HSE06 run on HfBaSb2O8 (space group C2/m, no. 12) (remark: doubtful) finished: harmonic average of the effective mass of holes over crystal directions = 3.780 m0
GLLB-SC run on ZrAl4GeS10 (space group Amm2, no. 38), ε_biax = +1% in the (100) plane, all other strains zero finished: harmonic average of the effective mass of holes over crystal directions = 0.592 m0
r2SCAN run on CdAgF3 (space group Pm-3m, no. 221) (remark: doubtful) finished: harmonic average of the effective mass of holes over crystal directions = 0.983 m0
r2SCAN+D3(BJ) run on C6H4BCl3N2Te (space group C2/m, no. 12), keeping the C6H4BCl3N2Se lattice (remark: doubtful) finished: harmonic average of the effective mass of holes over crystal directions = 1.192 m0
PBEsol+D3 run on InGa7Se7S (space group P3m1), at 1.5 GPa finished: harmonic average of the effective mass of holes over crystal directions = 0.217 m0
r2SCAN+D3(BJ) run on AlGa3Se2S2 (space group P3m1, no. 156), under uniaxial strain of -1.2% in the [1-100] direction finished: harmonic average of the effective mass of holes over crystal directions = 0.465 m0, energy relative to the unstrained structure = 1.130 meV per atom, σ_uniaxial (tensile > 0) = -1.229 GPa
r2SCAN+D3(BJ) run on C4H6O2 (space group P21/c), at 1.5 GPa (remark: doubtful: the cell isn't fully relaxed) finished: harmonic average of the effective mass of holes over crystal directions = 3.668 m0
rVV10 run on skippenite (Bi2Se2Te) (space group R-3m, no. 166), +3.6% strain along the [0001] axis, no transverse cell relaxation finished: harmonic average of the effective mass of holes over crystal directions = 0.278 m0, energy relative to the unstrained structure = 5.027 meV per atom, σ_uniaxial (tensile > 0) = 1.277 GPa
EV93 run on calcium ferrite-type CaAl2O4 (space group Pnma), at 8 GPa finished: harmonic average of the effective mass of holes over crystal directions = 1.427 m0
PBEsol run on Hg2AuAg3O8 (space group P-1, no. 2), under uniaxial strain of -2% in the [100] direction finished: harmonic average of the effective mass of holes over crystal directions = 2.464 m0, energy relative to the unstrained structure = 1.619 meV per atom, σ_uniaxial (tensile > 0) = -1.885 GPa
vdW-DF3-opt1 run on BiInSi2O7 (space group C2, no. 5) (remark: doubtful) finished: harmonic average of the effective mass of holes over crystal directions = 1.308 m0
PBEsol run on alpha-boron oxide (remark: doubtful) finished: harmonic average of the effective mass of holes over crystal directions = 3.268 m0
HISS run on C2N2O6S2 (space group C2/c), at 6 GPa (remark: doubtful) finished: harmonic average of the effective mass of holes over crystal directions = 4.647 m0
PBEsol run on Ga2Sc3N5 (space group I-4m2, no. 119), ε_biax = -3.6% in the (001) plane, all other strains zero finished: harmonic average of the effective mass of holes over crystal directions = 0.948 m0, energy relative to the unstrained structure = 39.72 meV per atom, direction-averaged in-plane stress σ_ip (positive for tension) = -14.34 GPa
WC run on NaKSe (space group P4/nmm, no. 129) (remark: doubtful) finished: harmonic average of the effective mass of holes over crystal directions = 1.311 m0
r2SCAN run on zinc oxide (space group R3m, no. 160), biaxial ε_∥ = -2%, (10-10) plane finished: harmonic average of the effective mass of holes over crystal directions = 0.567 m0, energy relative to the unstrained structure = 5.541 meV per atom, direction-averaged in-plane stress σ_ip (positive for tension) = -3.703 GPa [experimental value: unstrained ZnO (P63mc): hole mass = 0.59 m_e (overall value)]
HSE12 run on C2H6Zn (space group P2_1/c, no. 14), at a pressure of 4 GPa (remark: doubtful) finished: harmonic average of the effective mass of holes over crystal directions = 1.557 m0
PBEsol run on TaK3SeTe3 (space group R3m, no. 160), under uniaxial strain of +1% in the [0001] direction finished: harmonic average of the effective mass of holes over crystal directions = 0.642 m0, energy relative to the unstrained structure = 0.212 meV per atom, σ_uniaxial (tensile > 0) = 0.193 GPa
rVV10 run on C12H8AgN5Se3 (space group C2, no. 5) finished: harmonic average of the effective mass of holes over crystal directions = 0.399 m0
PBEsol run on CrW3O12 (space group Cm, no. 8), at a pressure of 20 GPa (remark: doubtful) finished: harmonic average of the effective mass of holes over crystal directions = 1.554 m0
r2SCAN run on cotunnite (PbCl2) (space group Pnma), +2.25% shear strain between [010] and [100] finished: harmonic average of the effective mass of holes over crystal directions = 1.847 m0, energy relative to the unstrained structure = 0.963 meV per atom, τ_shear = 0.513 GPa
r2SCAN+D3(BJ) run on C3H5N3O8 (space group Cmc2_1, no. 36) (remark: doubtful) finished: harmonic average of the effective mass of holes over crystal directions = 6.234 m0
PBEsol run on Lu2SSe2 (space group Immm, no. 71), under uniaxial strain of +1% in the [001] direction finished: harmonic average of the effective mass of holes over crystal directions = 0.327 m0, energy relative to the unstrained structure = 0.357 meV per atom, σ_uniaxial (tensile > 0) = 0.541 GPa
rVV10 run on C16H4I4N4 (space group P-1, no. 2) (remark: doubtful) finished: harmonic average of the effective mass of holes over crystal directions = 0.970 m0
PBEsol run on Ag4SiGeS6 (space group Cm), at 8 GPa finished: harmonic average of the effective mass of holes over crystal directions = 0.740 m0
OFR2 run on scheelite-type yttrium orthovanadate, biaxial ε_∥ = +1.2%, (100) plane finished: harmonic average of the effective mass of holes over crystal directions = 2.242 m0
rev-vdW-DF2 run on C8H6O4S2W (space group P-1), at 2 GPa finished: harmonic average of the effective mass of holes over crystal directions = 3.363 m0
PBEsol run on MnNa2S2 (space group Ibam, no. 72) (remark: not the ground state) finished: harmonic average of the effective mass of holes over crystal directions = 0.688 m0, modulus of rigidity (Hill average) = 13.59 GPa, E_VRH = 35.89 GPa, max. atomic spin moment m_s = 4.106 μB, VRH Poisson's ratio = 0.321, longitudinal sound velocity v_l (polycrystalline) = 4.483 km/s
r2SCAN+D3(BJ)-ATM run on C7H6ClN3O4S2 (space group P1, no. 1), biaxial ε_∥ = +1.5%, (001) plane (remark: doubtful) finished: harmonic average of the effective mass of holes over crystal directions = 5.741 m0
r2SCAN run on Zn3MgSe3Te (space group Imm2, no. 44) finished: harmonic average of the effective mass of holes over crystal directions = 0.335 m0
N12 run on VSr3N3 (space group Cmcm, no. 63) (remark: doubtful) finished: harmonic average of the effective mass of holes over crystal directions = 1.925 m0
rVV10 run on C5H5Cl3Hf (space group P2_1/m, no. 11), at a pressure of 1.5 GPa (remark: doubtful) finished: harmonic average of the effective mass of holes over crystal directions = 2.658 m0